silver metaantimonate in P23 (no spin) was studied in r2SCAN, where its heat of formation equals -1.10 eV per atom.
Cs2K2Ge3Ta2SiO15 in P1 was studied in r2SCAN, where its mean atomic volume equals 16.6 Å³/atom.
Within the single-layer tool (HSE06, on r2SCAN+rVV10's structure), Pb₂InTe₂I in Cmcm (orbitals: I In Pb Te) is found to have a HSE06 energy gap of a single layer in vacuum of 1.24 eV.
LiSrGaAl₂N₄ in P1̄ was studied in HSE06, where its computed E_gap equals 4.15 eV.
Within r2SCAN+rVV10, ReSeS in P-1 is found to have a shear modulus of 36 GPa and a Young's modulus of 89 GPa.
Within r2SCAN, Sm₃Y₂Pt₂Pb in Cmcm is found to have a heat of formation of -0.87 eV per atom.
Within HSE06+D3, CaSnTe₂ in Cmcm is found to have a mean atomic volume of 30.1 Å³/atom.
Sc₄Hf₃S₁₂ in C2/m was studied in r2SCAN+rVV10, where its net magnetic moment μ equals 0.00 Bohr magnetons per atom.
Mg₇MoInSn₇Sb₁₆ in P1 was studied in HSE06, where its computed E_gap equals 0.00 eV.
NdUO₄ in I4₁/amd was studied in r2SCAN, where its mean atomic volume equals 13.4 Å³/atom.
Within r2SCAN+rVV10, Pb₂₆BeS₂₇ in I4/mmm is found to have a mean atomic volume of 25.9 Å³/atom.
Within HSE06, AgBeAlTe₃ in Cc (carriers: holes) is found to have a minimum effective mass of holes over all directions at the HSE06 level of 0.26 m0, a HSE06-calculated hole mass m_h along the highest-mass direction of 1.01 m0, an assured m*_DOS,h (HSE06) of 0.52 m0, a hole Fermi surface complexity factor (HSE06) of 1.1, an assured p-type complexity factor at the HSE06 level of 1.1 and a minimum vertical separation between the two highest valence bands near the VBM (HSE06) of 0.08 eV.